DFT results

r2SCAN+U gives potassium tetrafluoromanganate(III) (P2₁/c) a formation energy of -2.95 eV per atom.
r²SCAN predicts that boron phosphate (P1) has a formation energy of -2.48 eV per atom.
r2SCAN+rVV10 gives AsCsMn₄Te₃ (Cmcm) a formation energy of -0.69 eV per atom.
r2SCAN+rVV10 gives Ag2BiTeI3 (Pm) a formation energy of -0.30 eV per atom.
GGA-PBE gives Cs₂MgSb₄Sn₂ (Ibam) a formation energy of -0.29 eV per atom.
r²SCAN predicts that NaRh₆Si₄ (P6̄m2) has a formation energy of -0.79 eV per atom.
r²SCAN gives EuLaO₂Se (I4mm) a formation energy of -3.06 eV per atom.
r²SCAN gives K₂Mn₃S₄ (C222) a formation energy of -1.29 eV per atom.
r2SCANh predicts that Cd₂ClP₃ (C2/c) has a formation energy of -0.51 eV per atom.
GGA-PBE gives mercury(II) fluoride (P6̄2m) a formation energy of -1.34 eV per atom. In the lab, HgF2 (Fm-3m) shows a formation enthalpy of -422.58 kJ/mol (298 K).
r2SCAN+rVV10 predicts that HfI₆Na₂ (I4/m) has a formation energy of -1.15 eV per atom.
r²SCAN predicts that Ca₂Ni₁₇ (R3̄m) has a formation energy of -0.04 eV per atom.